Relaxed structures from a DFT study of interstitial H near the interface of ZrO2/SiO2 on Si(001)

They can include metastable forms and reference structures, such as a clean host or a free molecule. Learned potentials proposed many of the starting structures, and made any amorphous part.

A periodic cell (H5O130Si122Zr33, charge -1), relaxed in r2SCAN:
290
Lattice="10.8885 0 0 0 10.8885 0 1.0815 -0.3679 38.1182" pbc="T T T"
O 2.857 2.72 0.198
Si 4.032 3.851 0.325
O 8.315 8.104 0.272
Si 9.459 9.26 0.323
Si 1.589 1.725 0.449
Si 1.998 7.028 0.411
Si 7.199 6.957 0.549
Si 4.101 9.369 0.457
Si 7.51 1.788 0.6
Si 9.183 3.568 0.645
Si 2.823 0.038 1.647
Si 0.243 8.131 1.587
Si 5.675 2.77 1.688
Si 8.478 0.013 1.761
Si 3.025 5.45 1.763
Si 8.308 5.368 1.844
Si 5.628 8.181 1.79
Si 0.1 2.749 1.894
Si 4.272 1.362 3.01
Si 9.786 6.778 3.041
Si 1.532 9.515 3.038
Si 1.56 4.141 3.112
Si 7.031 9.56 3.091
Si 9.782 1.282 3.238
Si 6.926 4.085 3.202
Si 4.338 6.788 3.173
Si 5.625 0.012 4.426
Si 2.928 2.72 4.414
Si 8.402 8.149 4.41
Si 2.91 8.173 4.43
Si 8.348 2.689 4.486
Si 0.213 5.471 4.484
Si 0.256 10.818 4.533
Si 5.643 5.448 4.575
Si 6.979 1.343 5.826
Si 1.606 1.353 5.828
Si 4.25 4.06 5.843
Si 9.733 4.072 5.82
Si 1.567 6.826 5.826
Si 7.057 6.817 5.845
Si 4.284 9.524 5.807
Si 9.734 9.478 5.837
Si 2.949 -0.002 7.203
Si 8.36 -0.026 7.157
Si 0.214 2.706 7.175
Si 5.634 2.709 7.182
Si 2.909 5.45 7.178
Si 8.39 5.429 7.206
Si 11.091 8.138 7.207
Si 5.661 8.169 7.18
Si 9.716 1.337 8.519
Si 1.562 4.092 8.536
Si 6.997 4.06 8.542
Si 4.294 6.785 8.536
Si 1.568 9.507 8.542
Si 7.028 9.521 8.55
Si 4.313 1.356 8.569
Si 9.742 6.785 8.582
Si 5.692 -0.002 9.913
Si 11.054 -0.046 9.876
Si 8.345 2.682 9.895
Si 2.954 2.76 9.884
Si 5.647 5.421 9.909
Si 11.095 5.417 9.929
Si 8.365 8.149 9.927
Si 2.948 8.156 9.899
Si 1.56 1.355 11.12
Si 9.681 4.057 11.241
Si 4.353 9.508 11.243
Si 7.025 1.332 11.331
Si 4.318 4.078 11.322
Si 1.583 6.795 11.26
Si 6.989 6.784 11.277
Si 9.704 9.51 11.314
Si 2.967 0.06 12.446
Si 11.056 2.629 12.48
Si 8.338 5.423 12.632
Si 2.962 5.49 12.649
Si 11.108 8.144 12.625
Si 8.325 -0.066 12.743
Si 5.679 2.699 12.709
Si 5.675 8.15 12.681
Si 1.525 4.018 13.753
Si 1.672 9.578 13.787
Si 4.278 1.283 13.981
Si 9.782 1.294 13.975
Si 9.732 6.784 13.981
Si 7.017 4.075 14.094
Si 4.252 6.882 14.099
Si 6.996 9.454 14.202
Si 2.623 2.499 15.11
Si 10.939 5.154 15.128
Si 0.56 0.156 15.203
Si 8.734 2.92 15.267
Si 3.277 8.74 15.267
Si 5.09 10.371 15.293
Si 5.844 5.719 15.366
Si 8.233 7.816 15.502
O 1.564 1.37 15.635
O 9.849 4.049 15.721
O 7.052 6.732 15.787
H 0.849 5.782 16.201
O 3.045 3.32 16.441
O 8.218 2.13 16.598
O 11.201 10.228 16.6
H 5.367 -0.083 16.691
O 2.474 8.613 16.715
O 5.121 5.357 16.773
O 8.896 8.07 16.979
Si 1.279 9.332 17.577
O 6.503 3.502 17.913
Si 2.596 3.357 18.002
O 10.032 5.891 18.014
Si 7.89 2.681 18.097
O 1.085 3.98 18.125
Si 5.346 4.601 18.183
Si 9.767 7.479 18.234
O 11.199 8.228 18.233
O 2.642 1.859 18.575
O 9.254 3.455 18.551
O 3.862 4.136 18.675
Si 10.517 4.492 18.707
O 1.973 10.223 18.726
O 7.488 1.496 19.089
O 5.987 5.532 19.329
Si 2.062 0.726 19.56
H 2.181 7.226 19.598
O 8.994 7.722 19.648
O 11.444 1.204 19.939
O 6.655 10.071 20.088
O 10.749 4.76 20.27
Si 7.54 0.514 20.372
O 9.13 0.2 20.554
O 4.188 8.144 20.819
O 2.948 0.58 20.894
Si 6.425 5.2 20.862
Si 2.845 7.221 20.904
Si 10.413 0.967 21.143
O 7.862 4.504 21.096
O 3.23 5.67 21.206
Si 9.23 7.997 21.245
Zr 5.913 8.816 21.426
O 5.326 4.183 21.51
O 6.443 6.667 21.546
O 10.53 8.834 21.509
O 7.059 1.173 21.76
O 10.071 2.379 21.936
Zr 9.729 4.457 21.896
Si 3.853 4.484 22.081
O 9.347 6.584 22.105
O 1.923 7.758 22.097
O 7.936 8.612 22.068
O 2.904 3.183 22.196
O 11.066 0.204 22.417
O 5.204 10.285 22.726
Zr 3.224 1.045 22.812
Zr 0.873 9.094 23.077
O 11.33 4.862 23.197
Zr 7.617 6.727 23.388
O 2.654 10.015 23.423
Zr 6.573 0.849 23.671
O 4.905 1.989 23.745
O 3.764 4.905 23.692
O 1.646 1.84 23.778
O 6.483 5.117 23.896
O 5.859 7.749 23.923
Zr 10.468 1.54 24.029
O 8.888 4.894 24.014
O 8.411 2.017 24.079
Zr 1.913 3.879 24.166
O 3.44 7.457 24.524
Zr 4.393 9.284 24.475
O 11.521 7.833 24.69
Zr 10.461 6.041 24.845
O 10.668 -0.212 24.887
O 8.767 7.508 24.877
Zr 4.978 6.048 24.993
O 6.296 10.158 25.04
Zr 7.51 3.665 25.088
O 3.733 0.353 25.334
O 11.013 3.14 25.29
O 1.405 5.507 25.606
O 6.603 1.698 25.689
Zr 4.568 2.251 25.932
O 2.75 3.11 25.932
O 5.586 4.079 25.943
Zr 2.211 7.362 26.151
O 6.677 6.382 26.388
O 3.852 8.882 26.498
O 3.812 6.001 26.678
O 9.801 6.053 26.73
O 8.638 9.827 26.662
Zr 6.834 -0.199 26.931
Zr 8.317 7.644 26.879
Zr 10.557 10.512 26.913
O 7.981 3.802 27.017
O 1.296 9.187 27.041
O 1.482 0.899 27.057
O 9.941 1.566 27.16
Zr 0.928 2.839 27.185
Zr 3.051 10.553 27.212
O 4.772 0.932 27.569
O 6.581 8.839 27.76
Zr 6.468 4.982 27.916
O 9.972 7.973 28.197
O 10.406 3.999 28.346
O 1.936 6.933 28.279
O 7.319 1.168 28.366
O 4.932 3.631 28.455
O 2.265 3.768 28.461
Zr 8.908 2.56 28.57
Zr 3.339 5.504 28.648
O 7.988 6.222 28.653
Zr 9.928 5.928 28.918
O 5.207 6.389 29.03
O 10.597 10.392 29.05
Zr 11.7 8.563 29.178
O 2.716 9.771 29.169
Zr 5.635 1.939 29.354
O 11.72 1.929 29.599
O 7.277 3.514 29.572
Zr 5.81 8.307 29.566
O 5.443 10.481 29.832
O 3.746 1.54 30.07
O 11.031 6.98 30.328
Zr 2.324 2.963 30.385
O 9.199 1.903 30.49
O 2.904 5.082 30.569
O 7.397 8.172 30.624
Zr 10.856 0.514 30.794
Zr 3.677 10.395 30.757
O 9.521 4.678 30.955
O 4.461 8.486 31.127
O 11.72 9.397 31.118
O 5.813 2.567 31.444
Zr 7.889 3.275 31.587
O 1.949 0.891 31.819
O 1.029 3.711 31.878
Si 10.551 4.523 32.177
Si 7.678 8.43 32.189
O 3.464 3.373 32.324
O 7.077 4.988 32.304
Zr 11.127 7.908 32.371
O 9.837 0.133 32.521
O 2.395 7.23 32.466
O 9.134 7.885 32.509
O 7.411 9.987 32.518
Si 4.814 2.617 32.727
Zr 2.489 5.191 32.662
O 11.194 5.837 32.849
O 7.75 1.742 32.864
O 3.184 9.855 32.941
O 6.483 7.623 33.033
Si 8.357 0.28 33.136
O 4.267 1.117 33.092
Si 2.735 0.501 33.2
O 4.725 5.946 33.208
Zr 4.057 7.973 33.19
O 9.753 3.607 33.301
Si 6.368 5.964 33.337
O 5.429 3.319 34.073
O 11.197 8.737 34.196
O 1.921 0.804 34.53
O 2.394 5.208 34.644
O 8.212 0.076 34.763
O 7.177 5.842 34.755
Si 9.97 3.448 34.946
O 3.387 7.619 35.065
O 11.492 2.892 35.313
O 8.78 2.516 35.492
O 9.629 4.915 35.528
O 9.245 7.473 35.504
O 3.473 2.558 35.57
Si 5.099 2.813 35.595
Si 10.743 8.142 35.61
Si 1.944 1.97 35.659
Si 8.477 6.061 35.708
Si 2.415 6.451 35.669
Si 7.793 1.253 35.779
O 6.181 1.587 35.773
O 11.803 6.984 36.002
O 5.423 3.818 36.847
O 10.791 9.229 36.855
O 1.856 1.268 37.126
O 2.854 5.865 37.132
O 7.856 5.984 37.214
O 8.15 0.774 37.277
H 10.759 3.634 37.443
H 5.837 9.569 37.367
O 4.102 7.863 38.107

A periodic cell (H5O130Si122Zr33, charge -1), relaxed in r2SCAN:
290
Lattice="10.8885 0 0 0 10.8885 0 1.0815 -0.3679 38.1182" pbc="T T T"
O 2.908 2.712 0.181
O 8.374 8.091 0.244
Si 4.078 3.85 0.299
Si 9.503 9.261 0.29
Si 1.639 1.721 0.441
Si 2.049 7.035 0.396
Si 4.162 9.365 0.428
Si 7.244 6.959 0.527
Si 7.558 1.788 0.584
Si 9.241 3.564 0.623
Si 2.889 0.036 1.621
Si 0.301 8.145 1.56
Si 8.539 0.015 1.736
Si 5.732 2.782 1.668
Si 3.084 5.454 1.739
Si 8.368 5.37 1.813
Si 5.691 8.189 1.772
Si 0.159 2.755 1.881
Si 4.34 1.362 2.982
Si 9.853 6.779 3.008
Si 1.601 9.517 3.013
Si 1.629 4.143 3.089
Si 4.407 6.787 3.147
Si 7.101 9.562 3.068
Si 9.849 1.278 3.215
Si 6.995 4.088 3.178
Si 5.701 0.018 4.397
Si 3.003 2.722 4.387
Si 2.985 8.176 4.402
Si 8.479 8.152 4.381
Si 8.42 2.691 4.458
Si 0.287 5.478 4.454
Si 0.333 10.822 4.507
Si 5.719 5.455 4.551
Si 7.059 1.343 5.798
Si 1.689 1.354 5.8
Si 4.331 4.061 5.815
Si 9.814 4.072 5.787
Si 1.648 6.827 5.795
Si 7.14 6.819 5.818
Si 4.367 9.527 5.774
Si 9.818 9.476 5.807
Si 8.449 -0.023 7.123
Si 0.301 2.711 7.143
Si 2.995 5.455 7.146
Si 5.75 8.178 7.148
Si 3.04 0.002 7.17
Si 5.721 2.713 7.152
Si 8.48 5.431 7.174
Si 0.294 8.139 7.176
Si 9.811 1.334 8.484
Si 4.404 1.36 8.538
Si 1.652 4.094 8.503
Si 7.094 4.059 8.507
Si 4.39 6.79 8.499
Si 9.84 6.781 8.547
Si 1.67 9.503 8.505
Si 7.124 9.525 8.518
Si 11.162 -0.047 9.831
Si 5.794 0.009 9.878
Si 8.447 2.682 9.859
Si 3.05 2.77 9.85
Si 0.303 5.417 9.901
Si 5.75 5.429 9.865
Si 3.054 8.16 9.868
Si 8.472 8.151 9.887
Si 1.659 1.357 11.078
Si 9.782 4.049 11.213
Si 1.693 6.791 11.225
Si 7.104 6.782 11.232
Si 4.467 9.513 11.207
Si 7.132 1.338 11.299
Si 4.424 4.094 11.279
Si 9.827 9.502 11.268
Si 3.081 0.074 12.397
Si 11.159 2.619 12.45
Si 8.44 5.418 12.6
Si 3.078 5.499 12.619
Si 11.225 8.135 12.592
Si 5.811 8.157 12.633
Si 8.455 -0.071 12.683
Si 5.792 2.731 12.665
Si 1.652 3.999 13.704
Si 1.798 9.579 13.734
Si 4.404 1.308 13.92
Si 9.878 1.284 13.947
Si 9.863 6.747 13.943
Si 7.112 4.097 14.083
Si 4.385 6.907 14.053
Si 7.174 9.438 14.144
Si 0.673 0.143 15.146
Si 2.74 2.487 15.078
Si 11.061 5.102 15.087
Si 8.811 2.903 15.242
Si 3.496 8.833 15.167
Si 5.299 10.421 15.186
Si 5.943 5.76 15.366
Si 8.393 7.781 15.474
O 1.675 1.356 15.579
O 9.973 3.991 15.67
O 7.168 6.753 15.804
H 1.014 5.709 16.138
O 3.129 3.282 16.435
O 11.343 10.202 16.541
H 5.533 -0.058 16.6
O 8.242 2.158 16.58
O 2.853 8.897 16.688
O 5.14 5.455 16.754
O 9.134 8.003 16.927
Si 1.493 9.338 17.469
O 10.195 5.737 17.84
O 0.747 7.955 17.8
O 6.669 3.745 17.851
Si 2.698 3.282 18.002
Si 10.163 7.341 18.023
Si 7.93 2.753 18.07
O 1.2 3.901 18.198
Si 5.394 4.692 18.162
O 2.72 1.772 18.554
O 9.356 3.375 18.551
O 3.964 4.079 18.654
Si 10.612 4.416 18.706
O 1.884 10.18 18.785
O 7.344 1.654 19.069
O 5.891 5.652 19.361
O 9.8 7.633 19.55
Si 2.03 0.717 19.566
O 11.439 1.304 19.914
O 6.553 10.251 20.075
O 10.7 4.796 20.26
O 9.073 0.38 20.428
Si 7.465 0.67 20.35
H 7.835 8.302 20.5
O 2.879 0.551 20.912
Si 6.321 5.266 20.89
O 7.748 4.543 21.043
Si 9.181 7.941 20.999
Si 10.347 1.109 21.081
Zr 5.955 8.886 21.407
O 5.209 4.245 21.51
O 6.289 6.724 21.622
O 3.14 5.825 21.743
O 7.042 1.283 21.775
O 9.985 2.489 21.915
Zr 9.616 4.558 21.876
O 9.938 9.024 21.854
O 9.059 6.662 22.025
O 1.439 7.802 22.142
O 4.092 8.28 22.123
O 2.802 3.168 22.183
Si 3.8 4.423 22.245
O 10.972 0.321 22.355
Si 2.884 7.244 22.479
O 4.98 10.552 22.703
Zr 3.145 1 22.832
O 7.225 8.919 22.787
O 11.23 4.902 23.202
Zr 11.395 9.253 23.208
O 2.397 10.001 23.436
Zr 7.416 6.864 23.494
Zr 6.475 0.826 23.642
O 1.532 1.844 23.813
O 4.84 2.049 23.757
O 3.758 4.628 23.901
Zr 10.353 1.577 24.005
O 8.794 4.893 23.998
O 6.408 5.105 23.963
O 8.344 2.046 24.1
Zr 1.769 3.844 24.203
O 3.134 7.206 24.15
Zr 4.3 9.222 24.229
O 5.681 7.594 24.392
O 10.529 -0.24 24.832
O 11.343 7.82 24.761
Zr 10.316 5.995 24.888
O 8.663 7.47 24.965
O 6.074 10.146 25.022
Zr 7.443 3.652 25.124
Zr 4.902 5.895 25.138
O 3.6 0.359 25.216
O 10.89 3.139 25.321
O 1.281 5.463 25.612
O 6.53 1.656 25.671
Zr 4.462 2.213 25.853
O 2.633 3.062 25.986
O 5.515 4.013 26.08
Zr 2.013 7.33 26.127
O 3.572 8.777 26.153
O 6.635 6.249 26.527
O 3.642 6.05 26.689
O 8.507 9.782 26.658
O 9.694 5.989 26.785
Zr 6.693 -0.225 26.878
Zr 10.415 10.457 26.903
O 1.38 0.827 27.023
Zr 8.198 7.589 26.956
O 1.154 9.146 27.018
Zr 2.936 10.485 27.036
O 9.852 1.505 27.142
O 7.918 3.734 27.059
Zr 0.856 2.784 27.212
O 4.65 0.861 27.504
O 6.406 8.814 27.734
Zr 6.428 4.895 28.06
O 1.754 6.868 28.22
O 9.865 7.952 28.214
O 7.206 1.111 28.359
O 10.326 3.926 28.369
O 2.176 3.768 28.469
Zr 8.82 2.487 28.555
O 4.827 3.631 28.626
Zr 3.252 5.497 28.657
O 7.943 6.16 28.769
Zr 9.886 5.874 28.94
O 5.116 6.379 29.041
O 2.717 9.658 29.019
O 10.524 10.365 29.043
Zr 11.632 8.539 29.14
Zr 5.536 1.849 29.377
O 11.698 1.888 29.58
O 7.232 3.451 29.597
Zr 5.716 8.311 29.577
O 5.326 10.467 29.861
O 3.645 1.481 30.071
O 10.98 6.982 30.332
Zr 2.282 2.961 30.376
O 9.164 1.854 30.487
O 2.779 5.117 30.565
O 7.339 8.219 30.591
Zr 3.497 10.329 30.698
Zr 10.816 0.496 30.78
O 9.504 4.635 30.971
O 4.355 8.456 31.114
O 0.914 9.389 31.067
O 5.801 2.462 31.453
Zr 7.867 3.228 31.595
O 1.895 0.877 31.834
O 1.012 3.67 31.907
Si 10.537 4.495 32.192
Si 7.656 8.424 32.158
O 3.487 3.392 32.259
O 7.033 4.943 32.289
Zr 11.123 7.894 32.335
O 9.823 0.07 32.508
O 2.367 7.213 32.488
O 9.121 7.885 32.45
O 7.384 9.968 32.543
Si 4.791 2.588 32.721
Zr 2.475 5.177 32.672
O 11.176 5.825 32.838
O 7.769 1.717 32.89
O 3.144 9.842 32.933
O 6.468 7.595 32.99
Si 8.354 0.243 33.149
O 4.208 1.127 33.142
Si 2.697 0.484 33.205
O 4.702 5.937 33.209
Zr 4.035 7.97 33.187
O 9.74 3.591 33.321
Si 6.348 5.943 33.319
O 5.419 3.302 34.055
O 11.188 8.716 34.164
O 1.891 0.783 34.544
O 2.378 5.194 34.652
O 7.179 5.834 34.729
O 8.229 0.052 34.778
Si 9.968 3.436 34.962
O 3.374 7.614 35.062
O 11.492 2.883 35.324
O 8.782 2.502 35.512
O 9.625 4.907 35.536
O 9.242 7.468 35.477
O 3.472 2.549 35.566
Si 5.101 2.795 35.579
Si 10.741 8.135 35.585
Si 1.944 1.956 35.664
Si 8.474 6.057 35.69
Si 2.406 6.445 35.668
Si 7.797 1.235 35.782
O 6.184 1.569 35.761
O 11.794 6.976 35.996
O 5.447 3.812 36.817
O 10.805 9.235 36.818
O 1.881 1.257 37.133
O 2.865 5.869 37.126
O 7.857 5.998 37.199
O 8.153 0.758 37.282
H 5.898 9.56 37.336
H 10.826 3.636 37.428
O 4.169 7.853 38.079

A periodic cell (H5O130Si122Zr33, charge +1), relaxed in r2SCAN:
290
Lattice="10.8885 0 0 0 10.8885 0 1.0815 -0.3679 38.1182" pbc="T T T"
O 2.86 2.732 0.149
O 8.324 8.112 0.216
Si 4.039 3.858 0.304
Si 9.462 9.274 0.303
Si 1.599 1.737 0.435
Si 2.005 7.048 0.413
Si 4.104 9.384 0.439
Si 7.205 6.974 0.525
Si 7.516 1.804 0.595
Si 9.188 3.582 0.628
Si 2.831 0.053 1.634
Si 0.246 8.152 1.576
Si 8.485 0.026 1.747
Si 5.679 2.785 1.676
Si 3.037 5.462 1.748
Si 8.315 5.387 1.823
Si 5.636 8.199 1.769
Si 0.109 2.768 1.875
Si 4.276 1.38 2.999
Si 9.789 6.797 3.028
Si 1.537 9.536 3.028
Si 1.567 4.159 3.098
Si 7.036 9.576 3.076
Si 9.792 1.3 3.221
Si 6.933 4.106 3.186
Si 4.35 6.806 3.157
Si 5.634 0.032 4.413
Si 2.935 2.74 4.404
Si 2.92 8.193 4.415
Si 8.409 8.17 4.399
Si 8.357 2.71 4.47
Si 0.222 5.493 4.47
Si 0.264 10.842 4.523
Si 5.653 5.47 4.563
Si 1.615 1.376 5.82
Si 6.988 1.366 5.813
Si 4.259 4.083 5.831
Si 9.742 4.095 5.808
Si 1.576 6.849 5.814
Si 7.065 6.84 5.836
Si 4.292 9.546 5.795
Si 9.741 9.502 5.826
Si 8.369 0 7.147
Si 2.959 0.022 7.193
Si 0.223 2.732 7.166
Si 5.644 2.734 7.171
Si 2.919 5.474 7.167
Si 8.401 5.455 7.197
Si 0.213 8.164 7.196
Si 5.67 8.195 7.171
Si 9.725 1.364 8.51
Si 1.573 4.118 8.529
Si 7.008 4.086 8.532
Si 4.303 6.811 8.527
Si 1.577 9.533 8.534
Si 7.036 9.55 8.541
Si 4.323 1.384 8.559
Si 9.752 6.813 8.574
Si 5.704 0.03 9.906
Si 11.065 -0.015 9.868
Si 8.356 2.71 9.888
Si 2.966 2.788 9.879
Si 5.659 5.449 9.899
Si 11.107 5.447 9.921
Si 2.959 8.183 9.891
Si 8.378 8.183 9.92
Si 1.569 1.385 11.118
Si 9.694 4.086 11.234
Si 4.361 9.54 11.232
Si 7.038 1.364 11.328
Si 4.333 4.107 11.317
Si 1.594 6.825 11.255
Si 7 6.817 11.265
Si 9.715 9.547 11.312
Si 2.976 0.087 12.442
Si 11.068 2.663 12.482
Si 2.976 5.518 12.642
Si 8.352 5.458 12.62
Si 11.121 8.18 12.619
Si 8.34 -0.025 12.747
Si 5.696 2.732 12.71
Si 5.689 8.188 12.666
Si 1.543 4.047 13.758
Si 1.679 9.611 13.792
Si 4.292 1.309 13.974
Si 9.794 1.34 13.992
Si 9.743 6.82 13.972
Si 7.039 4.118 14.093
Si 4.264 6.922 14.081
Si 7.006 9.49 14.196
Si 2.635 2.511 15.102
Si 10.964 5.205 15.119
Si 0.57 0.189 15.21
Si 8.771 2.995 15.277
Si 5.862 5.773 15.343
Si 3.287 8.767 15.263
Si 5.098 10.398 15.292
Si 8.241 7.85 15.489
O 1.578 1.395 15.674
O 9.889 4.112 15.79
O 7.065 6.77 15.829
H 0.864 5.842 16.203
O 3.073 3.326 16.45
O 8.268 2.248 16.65
O 11.208 10.249 16.616
H 5.372 -0.056 16.694
O 5.105 5.41 16.75
O 2.489 8.627 16.732
O 8.921 8.107 16.982
Si 1.295 9.357 17.571
Si 2.646 3.37 17.996
O 6.576 3.675 17.989
Si 7.913 2.784 18.125
O 10.053 5.944 18.085
O 1.137 4.032 18.18
Si 5.337 4.702 18.165
Si 9.779 7.549 18.236
O 11.227 8.261 18.292
O 2.667 1.899 18.628
O 9.297 3.506 18.696
O 3.876 4.186 18.689
Si 10.555 4.528 18.655
O 1.989 10.249 18.733
O 7.451 1.591 19.08
O 5.886 5.673 19.343
Si 2.071 0.741 19.568
O 8.975 7.775 19.656
O 0.571 1.239 19.963
O 6.612 10.14 20.021
Si 7.521 0.578 20.32
O 10.851 4.826 20.307
O 9.11 0.24 20.474
H 0.84 5.168 20.541
Si 6.343 5.255 20.84
O 2.951 0.562 20.91
Si 10.365 1.016 21.107
O 7.795 4.572 21.062
Si 9.159 8.019 21.254
Zr 5.93 8.855 21.348
O 5.282 4.194 21.488
O 6.34 6.699 21.58
O 10.361 8.949 21.614
O 7.087 1.218 21.731
O 3.192 5.743 21.723
O 9.997 2.438 21.872
O 4.094 8.225 21.927
Zr 9.567 4.419 22.013
O 9.272 6.597 22.091
O 7.825 8.629 22.071
O 2.857 3.142 22.195
O 1.499 7.641 22.239
Si 3.889 4.369 22.253
O 10.969 0.284 22.424
Si 2.983 7.175 22.456
O 5.297 10.332 22.646
Zr 3.171 1.016 22.826
O 11.281 4.809 23.153
Zr 11.538 9.216 23.201
Zr 7.546 6.7 23.412
O 2.541 9.947 23.355
Zr 6.576 0.861 23.626
O 4.891 1.976 23.686
O 1.592 1.798 23.794
O 3.851 4.601 23.901
O 6.474 5.047 23.929
O 8.853 4.848 23.955
Zr 10.424 1.509 24.091
O 8.414 2.019 24.074
O 3.324 7.201 24.118
O 5.859 7.649 24.138
Zr 1.841 3.819 24.212
Zr 4.397 9.215 24.235
Zr 10.423 6.02 24.827
O 11.445 7.826 24.777
O 8.725 7.454 24.866
O 10.639 10.581 24.856
O 6.227 10.153 24.971
Zr 5.013 5.939 25.096
O 3.706 0.303 25.166
Zr 7.486 3.614 25.165
O 10.982 3.104 25.324
O 1.379 5.467 25.53
O 6.588 1.684 25.644
Zr 4.525 2.195 25.846
O 2.701 3.023 25.966
O 5.57 4.011 26.039
Zr 2.124 7.302 26.146
O 3.708 8.743 26.144
O 6.698 6.26 26.442
O 3.743 6.016 26.637
O 8.582 9.762 26.621
O 9.779 5.986 26.696
Zr 6.779 -0.243 26.88
Zr 8.289 7.587 26.899
Zr 10.497 10.399 26.945
O 1.468 0.783 26.995
O 7.996 3.746 27.046
O 1.28 9.119 27.013
Zr 3.02 10.451 27.047
O 9.919 1.462 27.125
Zr 0.934 2.734 27.251
O 4.717 0.858 27.464
O 6.477 8.811 27.698
Zr 6.5 4.908 28.044
O 9.976 7.957 28.125
O 1.855 6.836 28.19
O 7.277 1.12 28.32
O 10.397 3.925 28.325
O 2.264 3.734 28.443
Zr 8.904 2.471 28.568
O 4.911 3.643 28.583
Zr 3.353 5.453 28.654
O 8.029 6.191 28.683
Zr 9.968 5.87 28.905
O 5.207 6.375 28.998
O 2.809 9.654 29.014
O 10.606 10.338 29.038
Zr 0.842 8.518 29.149
Zr 5.61 1.857 29.38
O 0.858 1.878 29.521
O 7.31 3.46 29.564
Zr 5.775 8.322 29.568
O 5.413 10.493 29.832
O 3.71 1.494 30.028
O 11.043 6.969 30.28
Zr 2.322 2.951 30.377
O 9.234 1.849 30.468
O 2.843 5.101 30.528
O 7.393 8.205 30.565
Zr 3.59 10.349 30.703
Zr 10.882 0.483 30.791
O 9.56 4.653 30.913
O 4.426 8.475 31.088
O 0.963 9.381 31.059
O 5.844 2.494 31.424
Zr 7.921 3.25 31.603
O 1.943 0.892 31.79
O 1.045 3.675 31.876
Si 7.703 8.41 32.142
O 3.519 3.39 32.233
Si 10.575 4.511 32.156
O 7.062 4.952 32.256
O 9.17 7.865 32.408
Zr 11.169 7.905 32.365
O 9.865 0.068 32.484
O 2.418 7.218 32.458
O 7.439 9.957 32.509
Si 4.832 2.598 32.705
Zr 2.524 5.183 32.679
O 7.805 1.705 32.831
O 11.224 5.835 32.802
O 3.173 9.848 32.892
O 6.505 7.592 32.962
Si 8.39 0.238 33.135
O 4.254 1.116 33.067
Si 2.735 0.494 33.183
O 4.729 5.941 33.179
Zr 4.07 7.974 33.203
O 9.745 3.615 33.266
Si 6.378 5.941 33.305
O 5.441 3.31 34.038
O 11.191 8.738 34.159
O 1.912 0.794 34.501
O 2.405 5.211 34.634
O 7.193 5.828 34.708
O 8.246 0.063 34.753
Si 9.975 3.447 34.93
O 3.391 7.614 35.04
O 11.501 2.891 35.262
O 8.778 2.512 35.443
O 9.243 7.476 35.443
O 3.479 2.549 35.511
O 9.638 4.921 35.489
Si 1.949 1.964 35.64
Si 5.108 2.8 35.574
Si 10.733 8.151 35.591
O 6.191 1.57 35.719
Si 8.483 6.063 35.685
Si 2.412 6.454 35.674
Si 7.804 1.246 35.768
O 11.797 6.986 35.946
O 5.437 3.81 36.812
O 10.796 9.237 36.821
O 1.865 1.271 37.101
O 2.847 5.881 37.126
O 7.859 5.997 37.181
O 8.159 0.79 37.263
H 5.833 9.584 37.343
H 10.749 3.633 37.413
O 4.105 7.877 38.076
